Computed values

Formula  Case  Functional  Remark  Result
gaseous In(O2CH)2  name: bis(formato)indium  binary-encounter-Bethe (BEB) theory on G0W0 levels//ωB97X-D3(BJ)  not checked against measurements  total ionization cross section at an incident electron energy of 10 eV 0.0967 Å²; total ionization cross section at an incident electron energy of 12 eV 0.345 Å²; total ionization cross section at an incident electron energy of 15 eV 1.49 Å²; total ionization cross section at an incident electron energy of 20 eV 3.95 Å²; total ionization cross section at an incident electron energy of 30 eV 8.11 Å²; total ionization cross section at an incident electron energy of 50 eV 12.4 Å²
gaseous VOF  name: fluorooxovanadium  binary-encounter-Bethe (BEB) theory on G0W0 levels//ωB97X-D3(BJ)  not checked against measurements  total ionization cross section at an incident electron energy of 10 eV 0.0419 Å²; total ionization cross section at an incident electron energy of 12 eV 0.167 Å²; total ionization cross section at an incident electron energy of 15 eV 0.822 Å²; total ionization cross section at an incident electron energy of 20 eV 2.21 Å²; total ionization cross section at an incident electron energy of 30 eV 4.09 Å²; total ionization cross section at an incident electron energy of 50 eV 5.89 Å²
gaseous InH3(PH3)  name: trihydrido(phosphine)indium  binary-encounter-Bethe (BEB) theory on G0W0 levels//ωB97X-D3(BJ)  not checked against measurements  total ionization cross section at an incident electron energy of 10 eV 0.0124 Å²; total ionization cross section at an incident electron energy of 12 eV 0.854 Å²; total ionization cross section at an incident electron energy of 15 eV 2.27 Å²; total ionization cross section at an incident electron energy of 20 eV 4.89 Å²; total ionization cross section at an incident electron energy of 30 eV 8.19 Å²; total ionization cross section at an incident electron energy of 50 eV 10.5 Å²
gaseous Si(OtBu)2  name: bis(tert-butoxo)silicon  binary-encounter-Bethe (BEB) theory on G0W0 levels//ωB97X-D3(BJ)  not checked against measurements  total ionization cross section at an incident electron energy of 10 eV 0.246 Å²; total ionization cross section at an incident electron energy of 12 eV 0.955 Å²; total ionization cross section at an incident electron energy of 15 eV 3.61 Å²; total ionization cross section at an incident electron energy of 20 eV 10.2 Å²; total ionization cross section at an incident electron energy of 30 eV 20.0 Å²; total ionization cross section at an incident electron energy of 50 eV 28.0 Å²
gaseous GeCl2(C2H4)  name: dichloro(ethylene)germanium  binary-encounter-Bethe (BEB) theory on G0W0 levels//ωB97X-D3(BJ)  not checked against measurements  total ionization cross section at an incident electron energy of 10 eV 0.0498 Å²; total ionization cross section at an incident electron energy of 12 eV 0.701 Å²; total ionization cross section at an incident electron energy of 15 eV 2.99 Å²; total ionization cross section at an incident electron energy of 20 eV 6.91 Å²; total ionization cross section at an incident electron energy of 30 eV 12.2 Å²; total ionization cross section at an incident electron energy of 50 eV 15.9 Å²
gaseous SI  name: sulfur monoiodide  binary-encounter-Bethe (BEB) theory on G0W0 levels//ωB97X-D3(BJ)  not checked against measurements  total ionization cross section at an incident electron energy of 10 eV 0.192 Å²; total ionization cross section at an incident electron energy of 12 eV 0.923 Å²; total ionization cross section at an incident electron energy of 15 eV 2.68 Å²; total ionization cross section at an incident electron energy of 20 eV 5.04 Å²; total ionization cross section at an incident electron energy of 30 eV 7.80 Å²; total ionization cross section at an incident electron energy of 50 eV 9.34 Å²
gaseous NBr2  name: nitrogen dibromide  binary-encounter-Bethe (BEB) theory on G0W0 levels//ωB97X-D3(BJ)  not checked against measurements  total ionization cross section at an incident electron energy of 10 eV 0.00111 Å²; total ionization cross section at an incident electron energy of 12 eV 0.475 Å²; total ionization cross section at an incident electron energy of 15 eV 1.91 Å²; total ionization cross section at an incident electron energy of 20 eV 4.39 Å²; total ionization cross section at an incident electron energy of 30 eV 7.49 Å²; total ionization cross section at an incident electron energy of 50 eV 9.80 Å²
gaseous AlMeCl  name: chloro(methyl)aluminium  binary-encounter-Bethe (BEB) theory on G0W0 levels//ωB97X-D3(BJ)  not checked against measurements  total ionization cross section at an incident electron energy of 10 eV 0.307 Å²; total ionization cross section at an incident electron energy of 12 eV 0.682 Å²; total ionization cross section at an incident electron energy of 15 eV 2.11 Å²; total ionization cross section at an incident electron energy of 20 eV 4.73 Å²; total ionization cross section at an incident electron energy of 30 eV 7.90 Å²; total ionization cross section at an incident electron energy of 50 eV 10.0 Å²
gaseous Co(SiCl3)(CO)4  name: tetracarbonyl(trichlorosilyl)cobalt  binary-encounter-Bethe (BEB) theory on Hartree-Fock orbitals with an ωB97M-V threshold  not checked against measurements; its ionization threshold is unsure  total ionization cross section at an incident electron energy of 10 eV 0.140 Å²; total ionization cross section at an incident electron energy of 12 eV 0.578 Å²
gaseous Pd(PF3)2  name: bis(trifluorophosphine)palladium  binary-encounter-Bethe (BEB) theory on G0W0 levels//ωB97X-D3(BJ)  not checked against measurements  total ionization cross section at an incident electron energy of 10 eV 0.162 Å²; total ionization cross section at an incident electron energy of 12 eV 0.977 Å²; total ionization cross section at an incident electron energy of 15 eV 2.28 Å²; total ionization cross section at an incident electron energy of 20 eV 4.97 Å²; total ionization cross section at an incident electron energy of 30 eV 10.3 Å²; total ionization cross section at an incident electron energy of 50 eV 15.7 Å²
gaseous MoOCl(OiPr)  name: chloro(isopropoxo)oxomolybdenum  binary-encounter-Bethe (BEB) theory on G0W0 levels//ωB97X-D3(BJ)  not checked against measurements  total ionization cross section at an incident electron energy of 10 eV 0.155 Å²; total ionization cross section at an incident electron energy of 12 eV 0.596 Å²; total ionization cross section at an incident electron energy of 15 eV 2.57 Å²; total ionization cross section at an incident electron energy of 20 eV 6.95 Å²; total ionization cross section at an incident electron energy of 30 eV 13.2 Å²; total ionization cross section at an incident electron energy of 50 eV 18.5 Å²
gaseous Si(OH)(OEt)  name: ethoxo(hydroxo)silicon  binary-encounter-Bethe (BEB) theory on G0W0 levels//ωB97X-D3(BJ)  not checked against measurements  total ionization cross section at an incident electron energy of 10 eV 0.0951 Å²; total ionization cross section at an incident electron energy of 12 eV 0.520 Å²; total ionization cross section at an incident electron energy of 15 eV 1.70 Å²; total ionization cross section at an incident electron energy of 20 eV 4.39 Å²; total ionization cross section at an incident electron energy of 30 eV 8.40 Å²; total ionization cross section at an incident electron energy of 50 eV 11.8 Å²